Computed values

* PdAsO4 (I4_1md, no. 109): OFR2 density of states within about 0.4 eV of the Fermi energy 0.328 states/eV per atom
* Nb2CN (100) surface (Imm2, no. 44), 4.5 Å thick: DFT-r2SCAN density of states within about 0.2 eV of the Fermi energy 0.665 states/eV per atom
* CaTi2In3Ga (Fmm2): DFT-r2SCAN average distance d_avg from In to the 11 nearest atoms 3.070 Å
* Nb2MoS5Se (Cm, no. 8): r2SCAN+D3(BJ)-ATM volume per atom 19.5 A^3/atom
* V3Co7 intermetallic (C2/m, no. 12), (100) slab, 6.2 Å thick: PBEsol+SOC (remark: doubtful: it includes the strain energy of another functional's geometry) γ_surf 3.02 J/m²
* AlSi2O6 (C222, no. 21), neutral H at an interstitial site, vs. pure elements, 36 atoms/cell: BLYP (remark: doubtful: it includes the strain energy of another functional's geometry) E_f -1.14 eV
* Ti4Ru2Fe4Ir2ZnGa3 (Fmm2, no. 42): PBEsol+DMFT maximum PM-phase persistent d-shell moment 0.726 μB, maximum equal-time d-shell moment 1.848 μB, quasiparticle mass enhancement 1/Z 1.555
* SrCuO4 (P-1): LDA+U (remark: doubtful) electron effective mass m* 1.75 m_0
* NaCl-type SrS (110) surface, 8.4 Å thick: HISS ionisation energy 5.10 eV
* Ni2AuGa intermetallic (P4/mmm, no. 123), Pb replacing Ga, 1 in every 8 substituted: BEEF-vdW (remark: doubtful: it includes the strain energy of another functional's geometry) substitution energy 1.52 eV
* Pd2Au2Ag3 intermetallic (C2/m, no. 12), (110) slab, 7.3 Å thick: PET-MAD-S 1.6 (machine-learned potential) γ_surf 1.34 J/m²
* Y3Sn3Ge (yttrium tin germanide) (Cmcm, no. 63): PET-MAD-S 1.6 (machine-learned potential) Debye characteristic temperature from elastic data 269.1 K
* Ca4PdAg intermetallic (P4/mcc, no. 124): DFT-PBEsol density of states within about 0.4 eV of the Fermi energy 0.736 states/eV per atom
* UFeSi (uranium iron silicide) (Pnma, no. 62), (010) slab, 5.8 Å thick: DFT-PBEsol workfunction 4.04 eV
* RuPd2NiGe2 (ruthenium palladium nickel germanide) (P4_2/nmc, no. 137), (001) slab, 12.7 Å thick: DFT-r2SCAN γ_surf 1.32 J/m²
* Eu2Rh2Al8Si3Ge (I4mm, no. 107): DFT-PBEsol volume per atom 17.7 A^3/atom